AgIn₅La₆, (010)-cut slab, about 8 Å thick ({110} on the underlying cubic axes) | r²SCAN | work function 3.5 eV
ScIn3S6 (space group P21/m), (010) surface, 3.8 Å film | r2SCAN+D3(BJ)-ATM | computed smallest direct gap 2.076 eV
(110) chalcopyrite CuGaTe₂ surface, 4.2 Å film | PET-OMAD-S (machine-learned potential) | surface energy 0.3 J/m2
GePt₂Si (space group Pmc2₁, #26), neutral V_{Si} (site 1 of 2), 32-atom cell, from the pure elements | HSE06 (remark: doubtful: it includes the strain energy of another functional's geometry) | defect formation energy 1.2 eV